CaZnO2 in R-3m was studied in DFT-LDA, where its C44 equals -5.85 GPa. ScGaN2 in P3m1, no. 156 (uniaxial [1-100] strain of -3%) was studied in r2SCAN meta-GGA, where its mean lateral strain ε_lat equals 1.023 %. Zn2InAl3O8 in R-3m, no. 166 was studied in DFT (PBEsol), where its mean atomic volume equals 10.2 A^3/atom. GdFe2Si2 in I4/mmm, no. 139 was studied in SevenNet-l3i5 (machine-learned potential), where its min. optical phonon freq. at Γ (imag. as negative) equals 109.8 cm⁻¹. Ti3AlC2N2 in P3m1, no. 156 was studied in HSE06 hybrid DFT, where its theoretical E_gap equals 0.00 eV. Within PET-OMat-S (machine-learned potential), RbNaMg2Bi2 in P4mm, no. 99 is found to have a Voigt–Reuss–Hill shear modulus of 8.41 GPa, a Young's modulus (Voigt–Reuss–Hill average) of 21.20 GPa, a C11 of 42.90 GPa, a C12 of 7.29 GPa, a C13 of 8.40 GPa and a C33 of 14.59 GPa. Within optB86b-vdW, TiAuAl in P-62m, no. 189 is found to have an enthalpy of formation of -0.46 eV atom⁻¹. Y2NBi in P4/nmm, no. 129 was studied in r2SCAN+SOC, where its enthalpy of formation equals -1.51 eV atom⁻¹.